Simulation summary

1. KPO2F2 [Pnma]: PBE0 calculated lowest direct bandgap 8.02 eV, theoretical density 2.35 g cm⁻³, energy above the lowest-energy combination of other phases 6 meV per atom
2. hafnium titanium oxide HfTiO₄ [P4̄m2]: HSE06 hybrid DFT calculated lowest direct bandgap 4.03 eV, theoretical density 7.73 g cm⁻³, energy above the lowest-energy combination of other phases 165 meV per atom; vs experimental value: HfTiO4 (Pbcn): density 7.21 g/cm³
3. PbGeTeS [Pmn21]: DFT (PBE) calculated lowest direct bandgap 0.47 eV
4. rubidium lithium lutetium oxide RbLiLu₂O₄ [Amm2]: r²SCANh calculated lowest direct bandgap 4.84 eV, theoretical density 7.27 g cm⁻³, energy above the lowest-energy combination of other phases 102 meV per atom